the reaction Al(CH3)3* → Al(CH3)2* + CH3* on Rh(111)
functional: harmonic transition-state theory on r2SCAN+rVV10//rev-vdW-DF2
remark: the same calculation in rev-vdW-DF2 missed its lab check on barriers; the slab's lower magnetic state isn't used
log10 of the forward rate constant in s⁻¹ (200 °C): 12.2
log10 of the forward rate constant in s⁻¹ (300 °C): 12.2
log10 of the forward rate constant in s⁻¹ (400 °C): 12.2
log10 of the backward rate constant in s⁻¹ (300 °C, per site at unit coverages): 9.6
log10 of the reaction probability per collision from the gas (300 °C): 0.0

acac loss from adsorbed AlH(acac), giving AlH* + acac*, on Mo(110), acac: acetylacetonate
functional: harmonic transition-state theory on rev-vdW-DF2
remark: this method missed its lab check on barriers; DFT didn't follow the whole path
log10 of the forward rate constant in s⁻¹ (200 °C): 5.4
log10 of the forward rate constant in s⁻¹ (300 °C): 6.9
log10 of the forward rate constant in s⁻¹ (400 °C): 8.0
log10 of the backward rate constant in s⁻¹ (300 °C, per site at unit coverages): 8.2

reaction RuO(chd)* → Ru(chd)* + O* on Ru(10-15), chd: 1,3-cyclohexadiene
functional: harmonic transition-state theory on r2SCAN+rVV10//rev-vdW-DF2
remark: the same calculation in rev-vdW-DF2 missed its lab check on barriers
log10 of the forward rate constant in s⁻¹ (200 °C): 5.3
log10 of the forward rate constant in s⁻¹ (300 °C): 6.8
log10 of the forward rate constant in s⁻¹ (400 °C): 7.9
log10 of the backward rate constant in s⁻¹ (300 °C, per site at unit coverages): 1.9

reaction Ir(acac)(CO)2* + H* → Ir(CO)2* + Hacac* on Ir(211), Hacac: acetylacetone (enol), acac: acetylacetonate
functional: harmonic transition-state theory on rev-vdW-DF2
remark: this method missed its lab check on barriers
log10 of the forward rate constant in s⁻¹ (200 °C, per site at unit coverages): -6.4
log10 of the forward rate constant in s⁻¹ (300 °C, per site at unit coverages): -2.9
log10 of the forward rate constant in s⁻¹ (400 °C, per site at unit coverages): -0.5
log10 of the backward rate constant in s⁻¹ (300 °C, per site at unit coverages): -2.3

surface dissociation step Co(C2H5)Cl* + * → Co(C2H4)Cl* + H* on Al/Co-terminated CoAl(110)
functional: harmonic transition-state theory on optB88-vdW//rev-vdW-DF2
remark: the same calculation in rev-vdW-DF2 missed its lab check on barriers; the program warned about an electronic state; the barrier may be too low, as DFT didn't follow the whole path
log10 of the forward rate constant in s⁻¹ (200 °C): 6.2
log10 of the forward rate constant in s⁻¹ (300 °C): 7.1
log10 of the forward rate constant in s⁻¹ (400 °C): 7.7
log10 of the backward rate constant in s⁻¹ (300 °C, per site at unit coverages): 4.1

elementary step SiClF* → SiF* + Cl* on the Si-terminated (011) surface of PtSi (axes b < a < c)
functional: harmonic transition-state theory on RPBE//rev-vdW-DF2
log10 of the forward rate constant in s⁻¹ (200 °C): 7.3
log10 of the forward rate constant in s⁻¹ (300 °C): 8.2
log10 of the forward rate constant in s⁻¹ (400 °C): 8.8
log10 of the backward rate constant in s⁻¹ (300 °C, per site at unit coverages): 4.8